First-principles data

When an isolated 1.2 nm thick (11-20) slab of Ni2Al3 (space group P-3m1, no. 164) (number of atomic layers N = 6) is calculated with r²SCAN, the relaxed interlayer spacing (layers 1 and 2 from the top) is 1.974 Å, the relaxed interlayer spacing (layers 2 and 3 from the top) is 2.004 Å and the relaxed interlayer spacing (layers 3 and 4 from the top) is 2.004 Å.